Computed values

gas-phase reaction ZnMe(NEtMe) → Zn(NEtMe) + Me | CCSD(T)//PBE0-D3(BJ) (remark: the same calculation in ωB97M-V missed its lab check) | bond dissociation enthalpy (BDE) at 298 K 328.1 kJ mol⁻¹
cubic CaF₂, substitutional Y impurity at the Ca site (Y_Ca), dopant-favourable growth limit, (Δμ_Y, Δμ_Ca) = (0, -0.74) eV with respect to the elements | r2SCAN with HSE06 band edges (remark: not checked against measurements) | charge-state +1 formation energy (EF at the VB maximum) -7.35 eV | charge-state -1 formation energy (EF at the VB maximum) 10.71 eV | defect formation energy E^f for a mid-gap Fermi level -2.63 eV
Hf adatom on suspended graphene with a double vacancy in which 4 of the edge carbons are substituted by N | rev-vdW-DF2 on r2SCAN+rVV10 geometries (remark: not checked against measurements; leaving the opening costs more) | trans-sheet penetration energy barrier measured from the as-landed position 1.37 eV
gas-phase reaction Sn(nPr)4 → Sn(nPr)3 + nPr | r2SCAN-D4//PBE0-D3(BJ) | bond dissociation enthalpy (BDE) at 298 K 246.9 kJ mol⁻¹
Ni (space group Fm3̄m, #225), O_i at the pure edge dislocation, b = (1/2)⟨110⟩,, b = 1/2⟨110⟩, line direction ⟨112⟩, slip plane (111), defect spacing of 8.7 Å along the line | RPBE | shortest interatomic distance to O in the bulk crystal 1.92 angstrom | Lowdin charge of O, bulk -0.87 e | Hirshfeld moment on the O atom in the bulk crystal 0.15 Bohr magnetons
F-covered amorphous HfO₂ (6.7 F atoms/nm²), reaction HfBr2* + F* + SiBr4(g) → HfBr3* + SiFBr3(g) at a top Hf atom (originally bonded to 5 F and 1 O), surface unit cell of 1.19 nm² | RPBE//r2SCAN+rVV10 (remark: not checked against measurements; a state may be metastable; one patch of a glass that a learned potential made; the surface is metastable, as it has a lower form) | ΔE_rxn for the ligand-uptake step -0.05 eV
subsurface F_i in CoSi₂(111) (Si termination), 5 F* per cell, areal density 10.1 nm⁻², weakest-binding one moved to its minimum-energy site 2.58–5.16 Å under the surface, other F* staying adsorbed | RPBE on rescaled rev-vdW-DF2 geometries (remark: the same calculation in rev-vdW-DF2 missed its lab check on pure metals; the thin clean slab is slightly more stable with its upper planes slid) | energy referenced to fluorine adsorbed on the surface 3.65 eV
Zn-Si co-doped wurtzite GaN with 8.33% Zn and 8.33% Si on the cation sites, no applied stress, one SQS realization with cell contents Ga₄₀Zn₄Si₄N₄₈, uniformly poled (one domain) | LDA (remark: not checked against measurements) | stiffness tensor element c11 362 GPa | stiffness tensor element c12 138 GPa | stiffness tensor element c13 102 GPa | stiffness tensor element c33 400 GPa | stiffness tensor element c44 94 GPa
amorphous In-Ga-Zn oxide (In:Ga:Zn = 1:1:4), O atom (neighbours Ga at 1.82 Å (which has 4 O), Zn at 1.89 Å (4 O), Zn at 1.94 Å (4 O)), defect-free, quenched sample 4 | HSE06 ΔSCF on r2SCAN geometries (remark: not checked against measurements; a learned potential made the glass) | ΔBE(O 1s) relative to the O mean in the defect-free film -0.15 eV
amorphous mixed oxide of indium, gallium and zinc in the atomic proportions 3:1:2, O atom (bonded to 2 In and 1 Zn at 1.88 to 2.07 Å), defect-free, melt-quenched sample 4 | r2SCAN (remark: such values missed their lab check; a learned potential made the glass) | ¹⁷O quadrupolar coupling constant C_Q 5.05 MHz | asymmetry parameter η of the electric field gradient tensor 0.56
β-Si₃N₄(0001) with a mixed termination of 6.0 NH₂ nm⁻² and 6.0 NH nm⁻², etch step (*N)SnF3 + HCl(g) → *NH + SnClF3(g) (HCl breaking the last Sn-N back bond; once the site has reacted with 2 HF; Sn in place of the reacting Si atom; the site also has a dative bond to *NH; the site also has a dative bond to *NH2), 1.50 nm² supercell | rev-vdW-DF2//r2SCAN+rVV10 (remark: r2SCAN+rVV10 missed its lab check on barriers; a higher saddle may lie on the way; the saddle covers only a later part of the step; the saddle covers only part of the step) | reverse activation barrier with respect to the adsorbed final state 1.35 eV
the reaction NH3* + Cl* → NH2* + HCl* on Al-terminated RuAl(100) | r2SCAN+rVV10//rev-vdW-DF2 (remark: the same calculation in rev-vdW-DF2 missed its lab check; a lower minimum lies just before the saddle) | activation barrier from reactants adsorbed at infinite separation 1.78 eV
the reaction CH3N(CH)N* → CH3NN* + CH* on Pt(111) | rev-vdW-DF2 | breaking C-N bond distance at the TS 2.03 angstrom | ν_imag of the transition state (magnitude, slab frozen) 449 cm-1 | net charge on the adsorbate at the saddle point (Bader partitioning) -0.13 e | ZPE difference between transition state and initial state -0.10 eV
(0001)-oriented wurtzite Al₀.₆₇Sc₀.₃₃N between shorted (111)-oriented aluminum electrodes, 8 cation planes thick, ordered alloy with zigzag chains of the rarer cation, fcc Al strained to fit the film, abrupt single-domain model, with 1 N removed and 1 O added for each outermost cation at its top interface, polarized away from the top interface | LDA on r2SCAN+rVV10 geometries (remark: not checked against measurements; an electrode reconstructed in the reference capacitor; includes any change in the interface's reconstruction) | energy change from the stoichiometric interface (relative to N2 and O2 at 0 K, uncorrected) -2.30 eV per N replaced
GaN, substitutional Fe impurity at the Ga site complexed with a N-site vacancy (Fe_Ga–V_N), charge +1, spin 5/2, about Cs symmetry, nucleus: Ga with 3 N at 1.92 Å, 3.23 Å from the atom with the most spin | PBEsol on HSE06 geometries | CQ(⁶⁹Ga) 56.7 MHz | N↑ − N↓ in the atom's Voronoi cell 0.042 electrons
amorphous mixed oxide of indium, gallium and zinc in the atomic proportions 4:2:3, H atom (of a hydroxyl; nearest O at 0.977 and 1.99 Å; its O has Ga at 1.97 Å (which has 4 O), Zn at 1.97 Å (4 O), In at 2.33 Å (6 O)) at interstitial H (charge -1; as a hydroxyl; nearest metals Ga at 2.4 Å, Zn at 2.5 Å, Ga at 2.8 Å, Ga at 2.9 Å and In at 3.0 Å) | LAK on r2SCAN geometries (remark: such values missed their lab check, which had only other elements; a learned potential made the glass; it may ionize in a larger cell; metals trap two of the electrons, and in HSE06 such forms are almost never as stable as charge +1; includes a lasting rearrangement of the glass) | C_Q (e²qQ/h) of ²H 0.259 MHz | asymmetry parameter η of the electric field gradient tensor 0.07
pristine α-Al₂O₃(0001), reaction Al* + Ga(CH3)3(g) → [1 Ga in Al's place]* + Al(CH3)3(g) at a top Al atom (originally bonded to 3 O), surface unit cell of 1.37 nm² | HSE06-D3(BJ)//r2SCAN+rVV10 (remark: not checked against measurements) | reaction energy for the conversion step 2.26 eV
gaseous BuPO3H2, name: butylphosphonic acid | ωB97X-D3(BJ) | internuclear distance of the C–H bond 1.103 angstrom | bond length d_C–C 1.530 angstrom | internuclear distance of the C–P bond 1.787 angstrom | shortest P–O bond 1.469 angstrom | largest bond distance r(P–O) 1.605 angstrom | internuclear distance of the O–H bond 0.967 angstrom
amorphous SiO_x network with stoichiometry x = 1.5 (represented by Si₄₄O₆₆), reaction Si-O + HF → Si-F + H-O of one molecule with one Si-O bond, at one 1.63 Å bond picked as typical, with the attacked Si bonded to 3 O and 1 Si, and the leaving O to 2 Si at an angle of 137° to the bond, before the molecule comes | r2SCAN+rVV10 (remark: the glass is a bond-switching model) | Bader charge on the attacked Si atom 2.35 e | atoms-in-molecules (AIM) net charge of the leaving oxygen -1.64 e
(0001)-oriented wurtzite ZnO between shorted (111)-oriented iridium electrodes, MFM stack with abrupt interfaces, single-domain FE of 8 cation layers, FCC iridium strained to the FE lattice, first layer at the contact with P directed away from the metal | r2SCAN+rVV10 (remark: not checked against measurements) | average Bader charge of the cations in cation plane 1 1.25 e | average Bader charge of the cations in cation plane 2 1.26 e | average Bader charge of the cations in cation plane 3 1.27 e | average Bader charge of the cations in cation plane 4 1.27 e | average Bader charge of the cations in cation plane 5 1.27 e | average Bader charge of the cations in cation plane 6 1.26 e
CO adsorbed on fluorinated monoclinic ZrO2(-111), with 18.0 F per nm², coverage 0.75 per nm², intact | r2SCAN+rVV10 (remark: not checked against measurements; the surface is metastable, as it has a lower form) | energy of adsorption, negative when adsorption is favorable -0.39 eV
addition WO₂Cl₂(g) + H₂O(g) → WO(OH)₂Cl₂(g) | PW6B95-D3(BJ)//ωB97X-D3(BJ) (remark: not checked against measurements) | ΔH‡ (298 K, singlet path, vs. separated reactants) 47.5 kJ mol⁻¹
bare W(110), inhibitor layer of 2,2,6,6-tetramethyl-3,5-heptanedione (enol) (bound by Hthd → C11H19O2* + ½ H2), 1.48 nm² cell | rev-vdW-DF2//r2SCAN+rVV10 (remark: r2SCAN+rVV10 missed its lab check on layers' densities and losses; this form may be reached only by further steps) | stepwise reaction energy per added molecule for a coverage increase from 0 to 0.7 molecules/nm² -3.20 eV | stepwise reaction energy per added molecule for a coverage increase from 0.7 to 1.3 molecules/nm² -3.24 eV | stepwise reaction energy per added molecule for a coverage increase from 1.3 to 2 molecules/nm² -0.32 eV
gas-phase reaction GeMe3(NEt2) → GeMe2(NEt2) + Me | r2SCAN-D4//PBE0-D3(BJ) | bond dissociation enthalpy (BDE) at 298 K 289.9 kJ mol⁻¹
aqueous conversion of [Ru(C7H3NO4)(H2O)3]⁺ (distorted octahedral, doublet, ligand bound by 2 carboxyl O and 1 ring N) to [Ru(C7H3NO4)(H2O)4]⁺ (octahedral, doublet, ligand bound by 1 carboxyl O and 1 ring N), balanced by liquid water; ligand, in any protonation state: dipicolinate | r2SCAN-D4/SMD//B3LYP-D4 with no outer waters (remark: not checked against measurements) | standard Gibbs energy change (ΔG°, 25 °C) 30.1 kJ mol⁻¹
InGaZnO₄ (amorphous, quench rate = 270 K/ps), O atom (bonded to 1 In, 1 Ga and 2 Zn at 1.84 to 2.20 Å), defect-free, melt-quenched sample 2 | r2SCAN with semicore states (remark: such values missed their lab check; a learned potential made the glass) | ¹⁷O quadrupolar coupling constant C_Q -3.03 MHz
isolated W adatom on a pseudomorphic Ag monolayer on Mo(110) | RPBE (remark: the same calculation in r2SCAN+rVV10 missed its lab check on metal adatoms; the clean slab's structure differs between functionals; the added element's arrangement is assumed) | adsorption energy referenced to the isolated gas-phase atom (negative if bound) -2.195 eV
rock-salt phase of GaN containing 6.25 at.% Zn (cation basis) with a compensating N-site vacancy fraction of 2.08%, 0 GPa, Ga₄₅Zn₃N₄₇ quasirandom supercell, single configuration | HSE06 on r2SCAN+rVV10 geometries (remark: this method missed its lab check) | calculated energy gap (counting any defect levels) 1.6 eV
interstitial O in a stack of amorphous ZrO2 between TiN(001) electrodes, 3.2 Å inside the electrode from interface 1, 8.6×10¹³ per cm² | LAK (remark: one site in one model; not checked against measurements) | E^f at EF of the metal electrode, vs. O₂ molecules 1.96 eV
ring fragment cyclo[CH(SiH₂)CHCHCHCH] adsorbed on the Si-terminated Mo₅Si₃(110) facet | rev-vdW-DF2 (remark: this method missed its lab check) | formation energy w.r.t. SiH₄(g) + CH₄(g) + H₂(g) 3.89 eV
solution-phase reaction H₂O + P(O)(OH)₂(OP(O)(OH)₂) → H₃PO₄ + H₃PO₄ (solvent: water), in pure water, 1 M undissociated molecules, continuum solvation only | DLPNO-CCSD(T)/CBS//B3LYP-D4 plus ωB97M-V/SMD solvation (remark: checked against only a few measurements) | ΔG of reaction (25 °C) -26.2 kJ mol⁻¹
a-InZnO (In:Zn = 1:5), O atom (bonded to 2 In and 3 Zn; 3.76 Å from the defect) at interstitial H (charge +1; as a hydroxyl; nearest metals Zn at 2.4 Å, Zn at 2.5 Å, Zn at 2.5 Å, Zn at 2.6 Å and Zn at 2.7 Å) | r2SCAN (remark: such values missed their lab check; a learned potential made the glass; includes a lasting rearrangement of the glass) | ¹⁷O quadrupolar coupling constant C_Q -1.51 MHz | asymmetry parameter η of the electric field gradient tensor 0.77